Calculated properties

Crystal, Case, Method, Remark, Result
reaction Ru(EtCp)2* + H* → Ru(EtCp)* + EtCpH* on Ru(10-11), EtCpH: 1-ethylcyclopentadiene, harmonic transition-state theory on r2SCAN+rVV10//rev-vdW-DF2, "the same calculation in rev-vdW-DF2 missed its lab check on barriers; the path may rise further; only an estimate, as no saddle converged", "log10 of the forward rate constant in s⁻¹ at 200 °C, per site at unit coverages -3.8; log10 of the forward rate constant in s⁻¹ at 300 °C, per site at unit coverages -0.8; log10 of the forward rate constant in s⁻¹ at 400 °C, per site at unit coverages 1.2; log10 of the reverse rate coefficient in s⁻¹ per surface site at 300 °C, for unit coverages of the reacting species -21.8"
elementary step NH3* → NH2* + H* on EtCp-covered Rh(211) (1.7 EtCp nm⁻²), 1.78 nm² of surface per periodic cell, harmonic transition-state theory on rev-vdW-DF2, this method missed its lab check on clean surfaces' barriers, "log10 of the forward rate coefficient in s⁻¹ at 200 °C 4.0; log10 of the forward rate coefficient in s⁻¹ at 300 °C 5.4; log10 of the forward rate coefficient in s⁻¹ at 400 °C 6.4; log10 of the reverse rate coefficient in s⁻¹ per surface site at 300 °C, for unit coverages of the reacting species 1.6"
CH3CH2C* → CH3CHC* + H* on Ir(100), -, harmonic transition-state theory on RPBE//rev-vdW-DF2, -, "log10 of the forward rate coefficient in s⁻¹ at 200 °C 5.5; log10 of the forward rate coefficient in s⁻¹ at 300 °C 6.8; log10 of the forward rate coefficient in s⁻¹ at 400 °C 7.7; log10 of the reverse rate coefficient in s⁻¹ per surface site at 300 °C, for unit coverages of the reacting species 7.0"
reaction Ru(chd)(CO)2* → Ru(chd)(CO)* + CO* on Al/Ru-terminated RuAl(110), "chd: 1,3-cyclohexadiene", harmonic transition-state theory on RPBE//rev-vdW-DF2, no saddle was found on the path, "log10 of the forward rate coefficient in s⁻¹ at 200 °C 11.6; log10 of the forward rate coefficient in s⁻¹ at 300 °C 12.0; log10 of the forward rate coefficient in s⁻¹ at 400 °C 12.3; log10 of the reverse rate coefficient in s⁻¹ per surface site at 300 °C, for unit coverages of the reacting species 7.9"
"step Mo(CO)5* → Mo(CO)4* + CO* on the tetragonal polymorph of MoSi2, (110) facet, Mo/Si-terminated", -, harmonic transition-state theory on rev-vdW-DF2, "this method missed its lab check on barriers; a pose with a barely broken bond is lower; the barrier may be far too high, as the path may not begin at the reactant's lowest pose; no saddle, as the path falls straight to the products", log10 of the forward rate coefficient in s⁻¹ at 200 °C 10.5; log10 of the forward rate coefficient in s⁻¹ at 300 °C 11.1; log10 of the forward rate coefficient in s⁻¹ at 400 °C 11.6
"Co(CH2CHCH2)(CO)3* → Co(CH2CHCH)(CO)3* + H* on Cl-precovered, Si-terminated CoSi2(111) (8.1 Cl/nm²)", 1.49 nm² of surface per periodic cell, harmonic transition-state theory on optB88-vdW//rev-vdW-DF2, "the same calculation in rev-vdW-DF2 missed its lab check on clean surfaces' barriers; the surface itself rearranges; the barrier may be too high, as the path starts above the reactants' lowest state; the layer rearranges into a higher form than its reference, and a lower one may exist; may be too fast, as any rise to the separated fragments isn't counted", log10 of the forward rate coefficient in s⁻¹ at 200 °C -7.6; log10 of the forward rate coefficient in s⁻¹ at 300 °C -4.1; log10 of the forward rate coefficient in s⁻¹ at 400 °C -1.7
surface reaction CH3OH_ads → CH2OH_ads + H_ads on Mo(321) with 6.3 × 10¹⁴ cm⁻² of preadsorbed Br, 1.11 nm² of surface per periodic cell, harmonic transition-state theory on rev-vdW-DF2, "this method missed its lab check on clean surfaces' barriers; the layer rearranges into a higher form than its reference, and a lower one may exist", "log10 of the forward rate coefficient in s⁻¹ at 200 °C 2.9; log10 of the forward rate coefficient in s⁻¹ at 300 °C 4.7; log10 of the forward rate coefficient in s⁻¹ at 400 °C 5.9; log10 of the reverse rate coefficient in s⁻¹ per surface site at 300 °C, for unit coverages of the reacting species 5.1"